DFT results

Calculations on SnSi4C5 [P3m1] with DFT-PBE yield a computed width of the largest electronic gap close to EF of 0.985 eV and a computed HOMO-LUMO gap of 0.985 eV.
Calculations on N substituting for O in NbOCl3 [P-421m] (25% N) with DFT-HSE06 (remark: doubtful) yield a computed width of the largest electronic gap close to EF of 1.254 eV.